First-principles data

formula	space group	system	theory	result
CdPb2O2I2	-	N at the O position in a sheet, 1 of 10 replaced	HISS	calculated gap between filled and empty levels 1.831 eV; net spin moment of the cell 1 μB; largest spin moment on one atom 0.658 μB
P4N3Cl11	R3	O at the N position, 1 of 6 replaced	DFT-PBEsol	calculated gap between filled and empty levels 0.719 eV
rock-salt ScN	Fm-3m	La at the Sc position, 1 of 16 replaced	DFT (LDA)	calculated gap between filled and empty levels 0.162 eV
SnPdS	P213	neutral Sn monovacancy, 24-atom host supercell	DFT-HSE06	calculated gap between filled and empty levels 0.089 eV